Compound & Space group & System & Method & Remark & Ionisation potential from a semi-local functional [eV] & Semi-local DFT electron affinity (EA) [eV] \\
\hline
BaSrAsF & P-1 & (102) surface & DFT-r2SCAN & about 0.9 eV less on a face of like energy & 2.73 & 0.99 \\
monoclinic ordered Mg$_{0.5}$Cd$_{0.5}$GeN$_2$ & Pc, monoclinic & (010) surface, against: water & r2SCAN+rVV10 & - & 5.81 & 3.67 \\
tetragonal RbGaAl$_2$As$_2$Te$_2$ & I$\bar{4}$m2, tetragonal & (001) surface & r2SCAN+rVV10 & - & 1.29 & -0.08 \\
monoclinic LaBiO$_4$ & C2/c, monoclinic & (12$\bar{1}$) surface & DFT-r2SCAN & - & 6.41 & 4.96 \\